{"formula": "amorphous InGaZnO4 of low density (5.53 g/cm³)", "case": "12 O atoms (those within 4 Å of the defect) at an O vacancy (charge +2; the missing O was bonded to 3 In and 1 Ga; nearest metals Ga at 2.1 Å, In at 2.4 Å, In at 2.4 Å, In at 2.6 Å and In at 3.1 Å)", "xc": "r²SCAN", "remark": "not checked against measurements; a learned potential made the glass; without the cell's charged background, about 0.2 eV higher per unit of positive charge", "mean initial-state ΔE_B(O 1s) relative to the same atoms with no defect [eV]": 0.41}
{"formula": "amorphous indium gallium zinc oxide with an atomic ratio of In:Ga:Zn = 5:1:3", "case": "11 O atoms (those within 4 Å of the defect) at an O vacancy (charge 0; the missing O was bonded to 3 In and 1 Zn; nearest metals Zn at 1.6 Å, In at 2.0 Å, In at 2.2 Å, In at 2.4 Å and In at 3.6 Å)", "xc": "r²SCAN", "remark": "not checked against measurements; a learned potential made the glass; it may ionize in a larger cell", "mean initial-state ΔE_B(O 1s) relative to the same atoms with no defect [eV]": 0.09}
{"formula": "a-ZrO2/a-Al2O3 stack", "case": "model's 2 O atoms bonded to two Zr in the amorphous ZrO2 in a stack", "xc": "PBEsol on HSE06 geometries", "remark": "atoms' shifts narrowly missed their lab check; one small model of the interface", "mean initial-state O 1s BE shift vs. the mean line inside the a-ZrO2 [eV]": -0.27, "minimum initial-state ΔBE(O 1s) vs. mean line in the a-ZrO2 interior [eV]": -0.28, "highest initial-state contribution to the oxygen 1s binding-energy shift relative to the mean line inside the a-ZrO2 [eV]": -0.26}
{"formula": "a-HfO2/a-InGaZnO4 stack", "case": "model's 3 O atoms bonded to three Ga in the amorphous InGaZnO4 in a stack", "xc": "PBEsol on HSE06 geometries", "remark": "atoms' shifts narrowly missed their lab check; one small model of the interface", "mean initial-state O 1s BE shift vs. the mean line inside the a-InGaZnO4 [eV]": 0.29, "minimum initial-state ΔBE(O 1s) vs. mean line in the a-InGaZnO4 interior [eV]": -0.01, "highest initial-state contribution to the oxygen 1s binding-energy shift relative to the mean line inside the a-InGaZnO4 [eV]": 0.77}
{"formula": "amorphous InZnO_x (In/Zn = 1/1)", "case": "11 O atoms (those within 4 Å of the defect) at an O vacancy (charge +2; the missing O was bonded to 4 In; nearest metals In at 2.1 Å, In at 2.3 Å, In at 2.6 Å, In at 2.7 Å and Zn at 3.0 Å)", "xc": "r²SCAN", "remark": "not checked against measurements; a learned potential made the glass; includes a lasting rearrangement of the glass; without the cell's charged background, about 0.2 eV higher per unit of positive charge", "mean initial-state ΔE_B(O 1s) relative to the same atoms with no defect [eV]": -0.05}
{"formula": "amorphous GaZnO_x (Ga/Zn = 1/1)", "case": "18 O atoms (those within 4 Å of the defect) at an O vacancy holding two H (charge 0; as two H on metals; the missing O was bonded to 2 Ga and 1 Zn; nearest metals Ga at 1.8 Å, Zn at 1.9 Å, Ga at 2.2 Å, Zn at 3.2 Å and Ga at 3.2 Å)", "xc": "r²SCAN", "remark": "not checked against measurements; a learned potential made the glass", "mean initial-state ΔE_B(O 1s) relative to the same atoms with no defect [eV]": -0.13}
{"formula": "amorphous indium gallium zinc oxide with an atomic ratio of In:Ga:Zn = 5:1:6", "case": "90 O atoms, defect-free quenched configuration #4", "xc": "r²SCAN", "remark": "not checked against measurements; a learned potential made the glass", "initial-state O 1s core-level shift (CLS) averaged over the 5 sites bonded to 1 In, 1 Ga and 1 Zn and referenced to the mean binding energy of all O sites [eV]": -0.03, "average initial-state O 1s binding energy shift of the 3 atoms bonded to 1 In and 2 Zn, relative to the average over all O atoms [eV]": -0.05, "average initial-state O 1s binding energy shift of the 18 atoms bonded to 1 In and 3 Zn, relative to the average over all O atoms [eV]": -0.01}
{"formula": "amorphous In-Ga-Zn oxide (In:Ga:Zn = 4:1:1)", "case": "13 O atoms (those within 4 Å of the defect) at an O vacancy holding one H (charge -1; as H on metal; the missing O was bonded to 2 In and 2 Ga; nearest metals Ga at 1.8 Å, Ga at 2.2 Å, In at 2.3 Å, In at 2.3 Å and Ga at 3.4 Å)", "xc": "r²SCAN", "remark": "not checked against measurements; a learned potential made the glass; the structure isn't a minimum in HSE06; it may ionize in a larger cell; metals trap two of the electrons, and in HSE06 such forms are almost never as stable as charge +1; without the cell's charged background, about 0.2 eV higher per unit of positive charge", "mean initial-state ΔE_B(O 1s) relative to the same atoms with no defect [eV]": -0.06}
{"formula": "TiN(001)/m-ZrO2(010)/TiN(001) stack", "case": "model's 2 O atoms bonded to two Zr in the monoclinic ZrO2(010) in a stack", "xc": "PBEsol on r2SCAN geometries", "remark": "atoms' shifts narrowly missed their lab check; one small model of the interface; the stack has a lower, rebuilt form; the stack's own moments are left out; the shift's zero is unsure by a few tenths of an eV", "mean O 1s binding energy shift in the initial-state approximation with respect to the average line position in monoclinic ZrO2(010) at 3 to 5.5 Å from the metal [eV]": -0.19, "minimum O 1s initial-state CLS relative to the average binding energy 3 to 5.5 Å from the metal in m-ZrO2(010) [eV]": -0.22, "maximum initial-state O 1s core-level shift relative to the mean line in monoclinic ZrO2(010) at 3 to 5.5 Å from the metal [eV]": -0.16}
{"formula": "GeO2/Ge(001) structure after nitridation", "case": "model's 56 O atoms bonded to two Ge in the amorphous GeO2 in a stack", "xc": "PBEsol on HSE06 geometries", "remark": "atoms' shifts narrowly missed their lab check; one small model of the interface", "mean initial-state O 1s BE shift vs. the mean line inside the a-GeO2 [eV]": -0.02, "minimum initial-state ΔBE(O 1s) vs. mean line in the a-GeO2 interior [eV]": -0.43, "highest initial-state contribution to the oxygen 1s binding-energy shift relative to the mean line inside the a-GeO2 [eV]": 0.31}
{"formula": "amorphous indium gallium zinc oxide with an atomic ratio of In:Ga:Zn = 1:4:1", "case": "13 non-hydroxyl O atoms (those within 4 Å of the defect) at interstitial H (charge -1; as a hydroxyl; nearest metals Ga at 2.4 Å, Ga at 2.5 Å, In at 2.6 Å, Ga at 2.7 Å and In at 2.9 Å)", "xc": "r²SCAN", "remark": "not checked against measurements; a learned potential made the glass; metals trap two of the electrons, and in HSE06 such forms are almost never as stable as charge +1; includes a lasting rearrangement of the glass; without the cell's charged background, about 0.2 eV higher per unit of positive charge", "mean initial-state ΔE_B(O 1s) relative to the same atoms with no defect [eV]": -0.19}
{"formula": "Al2O3 on Si(001)", "case": "model's 2 O atoms bonded to two Si and one Al in the amorphous Al2O3 in a stack", "xc": "PBEsol on HSE06 geometries", "remark": "atoms' shifts narrowly missed their lab check; one small model of the interface", "mean initial-state O 1s BE shift vs. the mean line inside the a-Al2O3 [eV]": 1.53, "minimum initial-state ΔBE(O 1s) vs. mean line in the a-Al2O3 interior [eV]": 1.45, "highest initial-state contribution to the oxygen 1s binding-energy shift relative to the mean line inside the a-Al2O3 [eV]": 1.60}